Computed values

[rev-vdW-DF2] MoO2I2 adsorbed on Si-terminated hexagonal MoSi2(10-11): zero-point energy change on adsorption = 0.02 eV, net Bader charge on the adsorbate = -2.07 e, work function change on adsorption (one adsorbate per 1.07 nm²) = -0.16 eV, highest harmonic wavenumber of the adsorbate = 605 cm-1
[PBEsol ΔSCF on r2SCAN+rVV10 geometries] bare non-crystalline InGaZnO4, surface Zn atom (bonded to 3 O, and to N of the adsorbate; 1.6 Å below the adsorbate-free surface's top heavy atom) beside intact adsorbed pyridine, adsorbate coverage of 0.86 per nm² (remark: its lab check passed, but had no case like this; one small patch, and a learned potential made the glass; its calibration, in a metal, may not carry over): core-level Zn 2p3/2 binding energy (from the vacuum level of the adsorbate-free surface, calibrated to one measured line) = 1027.22 eV
[r2SCAN-D4//ωB97X-D3(BJ)] gas-phase EI fragmentation of Ca(allyl) giving Ca⁺ + allyl• + 2e⁻ (remark: not checked against measurements): thermochemical threshold energy at 0 K = 7.64 eV
[r2SCAN] cubic BN, Cu on the B site, in its lowest form at each charge (remark: not checked against measurements): relaxation volume (charge -1, Fermi level at the valence band top) = 9.4 Å³, relaxation volume (charge -1, Fermi level at the conduction band bottom) = 8.9 Å³, slope of the formation energy with tensile biaxial strain in the (001) plane (charge -1, Fermi level at the valence band top, minimum over orientations) = -435 meV/%, slope of the formation energy with tensile biaxial strain in the (001) plane (charge -1, Fermi level at the valence band top, maximum over orientations) = -324 meV/%, slope of the formation energy with tensile strain under uniaxial stress along [110] (charge -1, Fermi level at the valence band top, minimum over orientations) = -219 meV/%, slope of the formation energy with tensile strain under uniaxial stress along [110] (charge -1, Fermi level at the valence band top, maximum over orientations) = -163 meV/%
[r2SCAN] Σ29 (423)[11-2] symmetric tilt grain boundary in CsCl-type NiAl: shortest Al-Al distance = 2.61 Å, shortest Al-Ni distance = 2.26 Å, shortest Ni-Ni distance = 2.39 Å
[transition-state theory on optB88-vdW//r2SCAN+rVV10] NH2/NH-terminated amorphous Si3N4 (4.3 NH2/nm², 4.3 NH/nm²), tetrakis(tert-butoxo)hafnium adsorbed on a full inhibitor layer of acetic acid (bound by AcOH + NH2* → C2H3O2* + NH3; 4.3 per nm²), 1.16 nm² surface unit cell (remark: not checked against measurements; crowded by its periodic images; one patch of a glass that a learned potential made; the slab has a lower form; with estimated vibrations): Arrhenius activation energy of molecular desorption (250 °C) = 1.22 eV, log10 of the rate constant of molecular desorption in s⁻¹ (150 °C) = 6.2, log10 of the rate constant of molecular desorption in s⁻¹ (250 °C) = 9.0, log10 of the rate constant of molecular desorption in s⁻¹ (350 °C) = 10.9
[PBEsol ΔSCF on r2SCAN+rVV10 geometries] amorphous SiO2 with 4.1 OH groups/nm², Ga atom (in a molecule with no bond to the surface; bonded to 3 C) of intact adsorbed GaMe3, adsorbate coverage of 0.69 per nm² (remark: not checked against measurements; one small patch, and a learned potential made the glass; the surface is metastable, as it has a lower form): core-level Ga 2p3/2 binding-energy shift (relative to Ga bonded to 3 C in gaseous GaMe3) = -0.96 eV
[LDA on r2SCAN+rVV10 geometries] slab model of the tetragonal HfO2 (001) surface (P42/nmc, free-standing, 6 cation layers), orientation referred to a 3.6 Å × 3.6 Å × 5.2 Å cell, in-plane strain ε_xx = ε_yy = +1.5%, uncovered faces (remark: not checked against measurements): energy of the equally strained crystal that it was cut from relative to the bulk monoclinic (P21/c) phase without strain = 170.0 meV per cation
[harmonic transition-state theory on RPBE//rev-vdW-DF2] reaction Ru(CH3)Cp(CO)2* → Ru(CH3)(CO)2* + (Cp)* on Ru(0001) (remark: it probably has a faster way to split; DFT didn't follow the whole path): log10 of the forward rate constant in s⁻¹ (200 °C) = 5.4, log10 of the forward rate constant in s⁻¹ (300 °C) = 6.8, log10 of the forward rate constant in s⁻¹ (400 °C) = 7.8, log10 of the backward rate constant in s⁻¹ (300 °C, per site at unit coverages) = -2.1, log10 of the reaction probability per collision from the gas (300 °C) = -8.8
[r2SCAN+rVV10] Ti(OiPr)4 adsorbed on bare α-Al2O3(0001), adsorbed as the whole molecule, 0.73 per square nanometre: shortest bond from adsorbate Ti to surface O = 2.16 Å, shortest bond from adsorbate O to surface Al = 1.79 Å, largest change in Ti-O bond length on adsorption = 0.296 Å, largest change in C-O bond length on adsorption = 0.055 Å, largest change in C-H bond length on adsorption = -0.010 Å
[r2SCAN-D4//PBE0-D3(BJ)] gas-phase reaction HfF(OMe)3 → HfF(OMe)2 + OMe (remark: not checked against measurements): bond dissociation enthalpy at 298 K = 466.8 kJ/mol
[HSE06 on r2SCAN geometries] amorphous In-Ga-Zn oxide (In:Ga:Zn = 4:2:3), O atom (bonded to 2 In and 2 Zn at 2.09 to 2.16 Å), defect-free, quenched sample 3 (remark: such values missed their lab check; a learned potential made the glass; the sign means little, as η is near 1): quadrupole coupling C_Q of ¹⁷O = 1.97 MHz